First-principles data

r2SCAN+rVV10 gives B on As's site in Al4Sb3As in P-43m (an ordered alloy) a Q_Bader(B), q = 0 of -2.78 e, a Q_Bader(B), q = -1 of -2.85 e and a Q_Bader(B), q = -2 of -2.90 e. r2SCAN+rVV10 predicts that a neutral B atom on Al's site in AlN (0001) growth surface, 2×2, with N adatoms and H surface coverage (1.00 nm² surface cell) (remark: includes a rearrangement of the surface; the dopant has lost some of that site's bonds) has a Bader charge of the B atom (in the top atomic layer (a site that bears an adatom)) of 2.24 e and a Bader atomic charge of B in layer 3 of 2.25 e.